Computed values

r²SCAN run on magnesium telluride [F-43m, #216] finished: mass per unit volume = 3.73 g/cm³, energy relative to competing phases = -524 meV/atom, cohesive energy of the solid = 3.05 eV per atom; vs expt.: MgTe (phase not stated): density = 3.86 g/cm³ (hexagonal), cohesive energy = 132 kcal/mol, or 2.86 eV per atom (four-coordinate structure)
HSE run on BaIn2Te2S2 [Cccm, #66] finished: calculated bandgap energy = 2.53 eV
r2SCAN+U run on LaCrO4Cl [P21/c, #14] finished: average volume per atom = 16.9 Å^3/atom
r²SCAN run on Sc2VCo3 [R-3m, #166] finished: net magnetization = 0.00 Bohr magnetons per atom
r²SCAN run on V2Al3 [C2/m] finished: average volume per atom = 14.7 Å^3/atom
GGA-PBEsol run on ZnBe3Se4 [R3m], temperature: 300 finished: lattice thermal conductivity κl parallel to c at T = 300 K from Boltzmann transport calculations with the PBEsol functional = 16.83 W m⁻¹ K⁻¹
strained cells' stresses (r2SCAN) run on tellurium pentoxide [P21, #4] finished: longitudinal elastic constant supplied to AMSET = 112 GPa
r2SCAN, from the Fermi surface run on Sc3TlN [Pm-3m] finished: mean plasma frequency = 2.92 eV
PBEsol, for the best-conducting or the mean polarisation run on Ca4InO5 [I4/m, #87], wavelength: 633, thickness: 10 finished: first plasmon energy Ep (best-conducting or mean polarisation) = 1.69 eV, photon energy at which the interband ε2 reaches 1 for the best-conducting or the mean polarization = 3.35 eV
r²SCAN run on rock-salt tin monoarsenide finished: bulk resistivity at room temperature = 9.4 micro-ohm cm; vs expt.: resistivity = 50 μΩ cm (298 K)
r2SCAN+rVV10 run on Li3LaAs2 [P-3m1], (0001) surface finished: E_surf = 0.70 J/m²
optB86b-vdW run on Ba2Ga [C2/m] finished: average volume per atom = 43.8 Å^3/atom
G0W0@r2SCAN run on Cu4Au3Al2 [P-1, #2] finished: τe at 2 eV (G₀W₀) = 17.9 fs, electron IMFP at 2 eV (G0W0) = 14.8 nm, electron IMFP at 5 eV (G0W0) = 3.5 nm, inelastic lifetime τ of 2 eV holes in the G0W0 approximation = 20.3 fs, inelastic scattering length of holes at 2 eV in the G0W0 approximation = 4.3 nm
isotropic Eliashberg theory in r2SCAN run on Au2HgIn2Sn [P-4m2, #115] finished: Tc (isotropic Migdal–Eliashberg) = 0.4 K
r²SCAN run on ScNi2In [Fm-3m] finished: bulk elastic modulus = 133 GPa
strained cells' levels (r2SCAN, without spin-orbit coupling) run on In2Sb4S9 [P-3c1] finished: deformation potential E_def of the valence band = 3.2 eV
r²SCAN run on chalcopyrite magnesium silicon arsenide finished: κph,a (300 K, r2SCAN BTE) = 21.06 W m⁻¹ K⁻¹, κL along b at 300 K (r2SCAN, phonon BTE) = 21.06 W m⁻¹ K⁻¹, lattice contribution to the c-axis thermal conductivity at 300 K from Boltzmann transport theory at the r2SCAN level = 21.37 W m⁻¹ K⁻¹, mean free path above which phonons carry half of the heat at 300 K (Boltzmann transport, r²SCAN) = 233.7 nm, direction-averaged phonon thermal conductivity of the isotopically pure crystal at 300 K from the Boltzmann transport equation with r2SCAN = 21.40 W m⁻¹ K⁻¹, proportion of the scattering of heat-conducting phonons due to four-phonon processes at 300 K with the r²SCAN meta-GGA = 10.3 %
DD-r2SCANH with spin-orbit coupling run on Sr4TeSe3 [R3m, #160] finished: DD-r2SCANH minimum direct gap minus fundamental gap = 0.00 eV
r²SCAN run on ZrIn [P4/mmm, #123] finished: mass per unit volume = 7.80 g/cm³, energy relative to competing phases = -35 meV/atom, density of states at the Fermi level = 0.58 per eV per atom
r2SCAN+rVV10 run on Ti5O2 [C2/m] finished: G = 102 GPa, Young's modulus E = 258 GPa
r²SCAN run on PbTa3S6 [P63/mcm, #193] finished: formation enthalpy = -1.19 eV per atom
r²SCAN run on AgZnInTe3 [I-42d, #122] finished: G = 17 GPa, Young's modulus E = 45 GPa
r²SCAN run on Ag4TeS5(301) surface [I4/m, #87] finished: E_surf = 0.38 J/m²
r²SCAN run on Ag5Sn3 [Cmcm, #63] finished: formation enthalpy = 0.12 eV per atom